DFT results

At the r²SCAN level, the (20-21) facet of Ni₃Ru₃Ta₂ (P-6m2, hexagonal) shows a surface energy γ of 2.66 J m-2.
At the r²SCAN level, the (011) facet of Na₂PdS₂ (Cmc2₁, orthorhombic) (remark: may be polar) shows a surface energy γ of 0.55 J m-2.
According to r²SCAN, the (010) facet of Se₃SiTl₂ (P-1, triclinic) has a surface energy γ of 0.09 J m-2.
At the r²SCAN level, the (118) facet of AlGa₂Ge₅Ti₄ (I-4m2, tetragonal) shows a surface energy γ of 1.47 J m-2.
At the r²SCAN level, the (111) facet of Cu₂OTi₄ (Fd-3m, cubic) shows a surface energy γ of 2.09 J m-2.
According to r2SCAN+rVV10, the (21-34) facet of O₆Sc₃Ti (R-3, rhombohedral) has a surface energy γ of 1.55 J m-2.
At the r²SCAN level, the (012) surface of Sc3Rh2Ga9 (Immm) shows a surface energy γ of 1.22 J m-2.
According to r²SCAN, the (110) facet of Ag₁₅Ga₁₆RbS₈Se₂₄ (P1, triclinic) has a surface energy γ of 0.36 J m-2.
According to r²SCAN, the (20-21) surface of SrPd6As4 (P-6m2) has a surface energy γ of 0.71 J m-2.
At the r2SCAN+rVV10 level, the (001) surface of BaAu2As4 (Fddd) shows a surface energy γ of 0.54 J m-2.
At the r²SCAN level, the (103) facet of CuOSeY (P4/nmm, tetragonal) shows a surface energy γ of 0.77 J m-2.
According to r²SCAN, the (10-1) facet of Al₂BaO₈Ti₂ (C2/c, monoclinic) has a surface energy γ of 0.98 J m-2.